DFT results

Q: What does MACE-MPA-0 (machine-learned potential) give for tetragonal ordered Si0.25Ge0.75O2 (P-4, No. 81) (-1.2% biaxial strain in the (001) plane)?
A: The strain-induced change in total energy is 0.562 meV per atom and the direction-averaged in-plane stress σip (positive for tension) is -0.446 GPa.

Q: What does r²SCAN give for hexagonal ordered Mg0.75Zn0.25O (P-6m2, No. 187) (+1.5% biaxial strain in the (0001) plane, other dimensions held)?
A: The strain-induced change in total energy is 4.630 meV per atom and the direction-averaged in-plane stress σip (positive for tension) is 4.589 GPa.

Q: What does SOGGA give for cubic BaSi2 (P4332, No. 212) (-1.2% biaxial strain in the (001) plane)?
A: The strain-induced change in total energy is 2.133 meV per atom and the direction-averaged in-plane stress σip (positive for tension) is -1.137 GPa.

Q: What does MACE-MPA-0+D3(BJ) (machine-learned potential) give for GeSiO4 (Cmmm) (-3% biaxial strain in the (001) plane)?
A: The strain-induced change in total energy is 24.16 meV per atom and the direction-averaged in-plane stress σip (positive for tension) is -15.71 GPa.

Task: estimate the PET-OMAD-S (machine-learned potential) result for monoclinic NaSr2LaSe4 (P2/m, No. 10) (-1% biaxial strain in the (001) plane).
Answer: strain-induced change in total energy 1.087 meV per atom and direction-averaged in-plane stress σip (positive for tension) -0.628 GPa

Task: estimate the GGA-PBEsol result for tetragonal B3N2P (I-4m2, No. 119) (+1.5% biaxial strain in the (110) plane, other dimensions held).
Answer: strain-induced change in total energy 7.120 meV per atom and direction-averaged in-plane stress σip (positive for tension) 9.867 GPa

Task: estimate the GGA-PBEsol result for BeZn4S5 (I-4m2) (+1.2% biaxial strain in the (001) plane).
Answer: strain-induced change in total energy 1.654 meV per atom and direction-averaged in-plane stress σip (positive for tension) 1.203 GPa

Q: What does PET-OMAD-S (machine-learned potential) give for monoclinic Al4N3P (Pm, No. 6) (+1.5% biaxial strain in the (001) plane)?
A: The strain-induced change in total energy is 4.721 meV per atom and the direction-averaged in-plane stress σip (positive for tension) is 4.027 GPa.

Q: What does GGA-PBEsol give for cubic ordered Mg0.75Cd0.25S (P-43m, No. 215) (-1.5% uniaxial strain along [001])?
A: The strain-induced change in total energy is 0.454 meV per atom and the stress along the uniaxial loading direction (positive for tension) is -0.389 GPa.

Q: What does GGA-PBEsol give for tetragonal ordered Cd0.8Zn0.2Se0.2Te0.8 (I-4m2, No. 119) (-2.25% biaxial strain in the (001) plane)?
A: The strain-induced change in total energy is 4.726 meV per atom and the direction-averaged in-plane stress σip (positive for tension) is -1.084 GPa.

Q: What does PET-OMat-S (machine-learned potential) give for rhombohedral CaNi4O8 (R-3m, No. 166) (-1.5% uniaxial strain along [0001])?
A: The strain-induced change in total energy is 0.957 meV per atom and the stress along the uniaxial loading direction (positive for tension) is -1.722 GPa.

Task: estimate the PET-OMAD-S (machine-learned potential) result for BN (F-43m) (+1% biaxial strain in the (111) plane, other dimensions held).
Answer: strain-induced change in total energy 3.509 meV per atom and direction-averaged in-plane stress σip (positive for tension) 9.457 GPa